| Crystal | Case | Theory | Remark | Result |
|---|---|---|---|---|
| amorphous form of In2O3 | nearest metal to an H on metal at an O vacancy holding one H (charge -1; with two electrons trapped on metals) | LAK ΔSCF on r²SCAN geometries | not checked against measurements; a learned potential made the glass; without the cell's charged background, about 0.2 eV higher per unit of positive charge; most sites may ionize in a larger cell; some sites aren't minima in HSE06; some sites include a lasting rearrangement of the glass; most sites are probably less stable than at charge +1 | average In 3d binding energy shift for 9 sites occupied by In, with respect to the In average in the defect-free film -0.09 eV; lowest shift in In 3d core-electron binding energy (ΔCEBE) among 9 indium sites, measured from the indium mean in the defect-free film -0.46 eV; In 3d core-level binding energy shift relative to the In average in the defect-free film (maximum over 9 sites where the atom is In) 0.20 eV; relative In 3d binding energy (In mean in the defect-free film set to zero), mean across the 4 sites with 4 O + 1 H coordination 0.02 eV; relative In 3d binding energy (In mean in the defect-free film set to zero), mean across the 4 sites with 5 O + 1 H coordination -0.21 eV |
| amorphous In-Ga oxide (In:Ga = 3:1) | In atom (with a share of the trapped electrons; neighbours O at 2.06, 2.13, 2.23 and 2.27 Å; nearest metal In at 2.71 Å; 2.03 Å from the defect) at an O vacancy with one H 3.7 Å away (charge -1; as H on metal; the missing O was bonded to 2 In and 1 Ga; the metals nearest to the vacant site are In at 2.0 Å, In at 2.0 Å, In at 3.4 Å, In at 3.4 Å and In at 3.5 Å) | HSE06 ΔSCF on r²SCAN geometries | not checked against measurements; a learned potential made the glass; metals trap two of the electrons, and in HSE06 such forms are almost never as stable as charge +1; without the cell's charged background, about 0.2 eV higher per unit of positive charge | In 3d core-level binding energy shift relative to the In average in the defect-free film -0.27 eV |